Task: estimate the PET-OMat-S (machine-learned potential) result for Nb6Co2BiSb [Pm].
Answer: compression modulus 136 GPa

Q: What does rVV10 give for SnZnTe2 [P63mc]?
A: The compression modulus is 24 GPa.